Crystal & Space group & Case & Method & Remark & Formation energy [eV] \\
\hline
B₂NP & R3m, No. 160 & neutral nitrogen vacancy, 28-atom cell, from the pure elements & PET-OMat-S (machine-learned potential) & - & 2.66 \\
PbCdTe₂ & - & neutral antisite tellurium on the cadmium sublattice in a sheet, 36-atom cell, from the pure elements & SevenNet-l3i5 (machine-learned potential) & - & 1.11 \\
B₃N₂P & Cm, No. 8 & neutral antisite phosphorus on the nitrogen sublattice (site 4 of 4), 36-atom cell, from the pure elements & r2SCAN meta-GGA & doubtful: it includes the strain energy of another functional's geometry & 3.26 \\
GaAl₅P₆ & Cm, No. 8 & neutral antisite gallium on the aluminum sublattice (site 1 of 5), 36-atom cell, from the pure elements & DFT (PBE) & - & 0.44 \\
ordered Cd₀.₅Hg₀.₅S₀.₅Se₀.₅ & P3m1, No. 156 & neutral mercury vacancy, 36-atom cell, from the pure elements & DFT (PBE) & - & 2.09 \\
GeSi₄C & P3m1, No. 156 & neutral antisite silicon on the carbon sublattice, 24-atom cell, from the pure elements & PET-OMat-S (machine-learned potential) & - & -1.50 \\
ZnSnAs₂ & P3m1, No. 156 & neutral zinc vacancy, 36-atom cell, from the pure elements & DFT-LDA & doubtful: it includes the strain energy of another functional's geometry & 1.90 \\
cuprite-structure Ag₂O & - & neutral silver vacancy, 48-atom cell, O-rich & DFT (PBEsol) & - & 0.61 \\
AlTaO4 & Pbcn & neutral Ta vacancy, 48-atom cell, from the pure elements & DFT (PBEsol) & - & 18.31 \\
AlNbO₄ & Pbcn, No. 60 & neutral oxygen vacancy (next to 1 Al and 2 Nb), 48-atom cell, from the pure elements & r2SCAN meta-GGA & - & 6.48 \\
AgTa2Sb3 & P-4m2 & neutral Sb vacancy (8-fold site), 24-atom cell, from the pure elements & DFT (PBE) & doubtful: it includes the strain energy of another functional's geometry & 2.02 \\
Al₇Mo & Pm3̄, No. 200 & neutral interstitial carbon atom, 32-atom cell, from the pure elements & DFT (PBE) & doubtful: it includes the strain energy of another functional's geometry & 1.32 \\
Ga2AlN3 & Imm2 & neutral O interstitial, 30-atom cell, from the pure elements & SevenNet-0 (machine-learned potential) & - & 1.50 \\
ordered KBeAs₀.₅P₀.₅ & P6̄m2, No. 187 & neutral antisite beryllium on the arsenic sublattice, 24-atom cell, from the pure elements & DFT (PBEsol) & - & 4.75 \\
InSbSeTe₂ & Cm, No. 8 & neutral tellurium vacancy (site 2 of 4), 30-atom cell, from the pure elements & MACE-MPA-0+D3(BJ) (machine-learned potential) & - & 1.13 \\
Hf₂Zr₂C₃N & R3̄m, No. 166 & neutral carbon vacancy (next to 6 Zr), 32-atom cell, from the pure elements & PET-OMAD-S (machine-learned potential) & - & 1.72 \\